According to r2SCAN meta-GGA, Sb2 Ti6 Zn1 [P-62m] has a phonon-limited resistivity at 300 K of 53.4 μΩ cm. According to r2SCAN meta-GGA, Mo1 Ti1 Zn4 [P4/mmm] has a phonon-limited resistivity at 300 K of 15.7 μΩ cm. At the DFT (PBEsol) level, In1 Mo1 Nb6 [Pm-3] shows a phonon-limited resistivity at 300 K of 46.9 μΩ cm. According to DFT (PBEsol), V2NP [P63/mmc] has a phonon-limited resistivity at 300 K of 39.7 μΩ cm.